{"compound": "rhombohedral Ca3Mn2Al7 intermetallic", "space_group": "R-3m, rhombohedral", "method": "PBE", "magnetic moment per atom [μB/atom]": 0.00}